Simulation summary

Crystal  Functional  Remark  Initial-state Pt-Cl bond length for the ligand that is lost [Å]  Total Wiberg-Mayer bond order to the leaving ligand  Relaxed force constant (1/compliance constant) of the scissile bond [N/m]  q$_{Bader}$(LG), reactant (LG = leaving group) [e]  D$_e$ to unrelaxed fragments [kJ/mol]
gas-phase reaction PtCl2 → PtCl + Cl  PBE0-D3(BJ)  spin-orbit coupling is treated only roughly  2.145  0.94  319  -0.30  368